Calculated properties

| formula | case | method | remark | result |
|---|---|---|---|---|
| amorphous Ta2O5 with 4.7 OH per nm² | surface Ta atom (bonded to 5 O, and to S of the adsorbate; 3.8 Å below the adsorbate-free surface's top heavy atom) beside intact adsorbed EtSH, coverage 0.79 per nm² | r2SCAN ΔSCF on r2SCAN+rVV10 geometries | its lab check passed, but had no case like this; one small patch, and a learned potential made the glass; the surface is metastable, as it has a lower form; its calibration, in a metal, may not carry over; less sure for a transition metal in a compound | Ta 4f7/2 core-level binding energy (CLBE, from the surface's pre-adsorption vacuum level, aligned to one measured peak) 30.75 eV |
| Bi_4 cluster supported on a WS2 monolayer | best structure from the search, no reaction with the substrate | GGA-PBEsol | the same calculation in r2SCAN+rVV10 missed its lab check | island binding energy per atom with respect to well-separated adatoms (> 0 if bound) 2.25 eV; energy required to detach a single atom from the cluster onto the bare surface as an isolated adatom 3.73 eV; E_b/n relative to isolated gas-phase atoms (positive = bound) 2.48 eV; binding energy relative to separate adsorbed clusters of 2 and 2 atoms (positive if bound) 3.41 eV |
| baddeleyite (zirconium(IV) oxide) | gallium–nitrogen complex (GaZr–NO), charge +3, spin 1/2, on the O site with 3 Zr at a mean 2.09 Å, about C1 symmetry, nucleus: Zr with 7 O at 2.07 to 2.31 Å, 3.26 Å from the atom with the most spin | HSE | the isotropic part lacks core polarization | b(⁹¹Zr) (axial hf coupling, A∥ = a + 2b) -3.25 MHz |
| amorphous Ga-Zn-O with Ga:Zn = 5:1 | Zn atom (with a share of the trapped electrons; neighbours O at 1.94, 2.05 and 2.31 Å; nearest metal Ga at 2.49 Å; 3.03 Å from the defect) at interstitial H (charge -1; as a hydroxyl; nearest metals Ga at 2.4 Å, Ga at 2.5 Å, Ga at 2.5 Å, Ga at 2.6 Å and Zn at 2.6 Å) | HSE06 on r2SCAN geometries | such values missed their lab check; a learned potential made the glass; metals trap two of the electrons; includes a lasting rearrangement of the glass | ⁶⁷Zn NQCC (C_Q) 31.3 MHz; EFG asymmetry parameter η 0.60 |